Calculated properties

formula, functional, shortest bond from adsorbate C to surface Co [Å], shortest bond from adsorbate N to surface Co [Å], longest C-C bond length within the adsorbate [Å], longest C-N bond length within the adsorbate [Å]
CH3CH(C)NC(CH3)N adsorbed on Co(0001), rev-vdW-DF2, 1.85, 1.85, 1.54, 1.46